First-principles data

Sr2Ca2MgCdP4 (Cm) (+2% uniaxial strain along [100]) was studied in LMBJ, where its calculated smallest direct gap equals 1.902 eV. Within HSEsol, GaCd2LiS4 (I-4) ((001) biaxial strain, ε = +1.5%) is found to have a calculated smallest direct gap of 2.778 eV. Ga3Al5PAs7 (R3m) (at 1.5 GPa) was studied in hybrid DFT (HSE06), where its calculated smallest direct gap equals 2.199 eV. Within hybrid DFT (HSE06), YSr2O3F (P4/nmm) is found to have a calculated smallest direct gap of 4.615 eV. Within WC, LaSH (P-6m2) is found to have a calculated smallest direct gap of 2.290 eV. Al5In2P5Sb2 (R3m) ([11-20] axis strained uniaxially by +3%) was studied in MS1, where its calculated smallest direct gap equals 0.790 eV. Bi2Ba4S (I4/mmm) (1.5 GPa) was studied in hybrid DFT (HSE06), where its calculated smallest direct gap equals 1.097 eV and its hole mass (harmonic mean over directions) equals 0.498 m_e. Experimentally, ZnTe (zincblende, F-43m) has a band gap of 2.3 eV. Within TPSSh, ZnTe (P6422) is found to have a calculated smallest direct gap of 1.107 eV. Within hybrid DFT (HSE06), CuSrOF (P4/nmm) is found to have a calculated smallest direct gap of 1.670 eV. AuYO2 (P63/mmc) ([11-20] axis strained uniaxially by +1.5%) was studied in HSE06@PBE, where its calculated smallest direct gap equals 3.405 eV. S (P21/c) was studied in HSE06+D3, where its calculated smallest direct gap equals 3.614 eV. Within GW (G₀W₀@HSE06), monoclinic NbAlO4 (+1.5% uniaxial deformation along [010], cell otherwise fixed) is found to have a calculated smallest direct gap of 6.406 eV. In the lab, PbS (Fm-3m) shows a smallest direct gap of 0.41 eV (rocksalt, 300 K). galena (PbS) was studied in DFT (r2SCAN), where its calculated smallest direct gap equals 0.701 eV. Within GW (G₀W₀@r2SCAN), In4CdSe7 (C2/c) is found to have a calculated smallest direct gap of 1.026 eV. Within hybrid DFT (HSE06), Ga3B2As4Sb (Cm) is found to have a calculated smallest direct gap of 1.338 eV. Within HSE06+D3, Sn2HfSe6 (R-3) is found to have a calculated smallest direct gap of 1.263 eV.